First-principles data

half-Heusler ErNiSb (space group F-43m, No. 216)
functional: r2SCAN
average vF: 1.182 10⁵ m/s
max. atomic spin moment ms: 2.884 μB

La2ScNb (space group Pmm2, No. 25)
functional: LDA
remark: doubtful
average vF: 2.435 10⁵ m/s

beta′-NbRu, at a pressure of 10 GPa
functional: PBE
average vF: 4.854 10⁵ m/s

Al2CuSn (space group P4mm, No. 99)
functional: LDA
remark: doubtful
average vF: 8.861 10⁵ m/s

BiSi3 (space group Im-3m, No. 229)
functional: r2SCAN
remark: doubtful
average vF: 9.397 10⁵ m/s

BaLa2Zr (space group P-6m2, No. 187)
functional: TPSS
remark: doubtful
average vF: 2.512 10⁵ m/s

L12 Ni3Ge
functional: LDA
average vF: 1.663 10⁵ m/s

half-Heusler NbCoSb, biaxially strained by +2.4% in the (001) plane
functional: PBEsol
average vF: 1.990 10⁵ m/s
energy difference ΔE with respect to the unstrained lattice: 17.96 meV per atom
half-trace of the in-plane stress tensor (compression negative): 6.845 GPa